## B3Co2NiTaW2 in P21/c, monoclinic, face: (1 0 0)
DFT (r2SCAN) results
surface energy of the most stable (100) termination: 3.18 J m⁻²

## Ac3BaCu2N4 in Amm2, orthorhombic, face: (1 0 0)
DFT (r2SCAN) results
surface energy of the most stable (100) termination: 0.50 J m⁻²
work function Φ of the (100) surface (lowest-energy termination): 1.54 eV